DFT results

We ran PBEsol0 on Al3NPAs [Imm2, No. 44] and found that its computed smallest valence-to-conduction band gap at the same k-point is 1.856 eV. When MgCa2F6 [I4/mmm, No. 139] is calculated with rSCAN, the computed smallest valence-to-conduction band gap at the same k-point is 7.454 eV.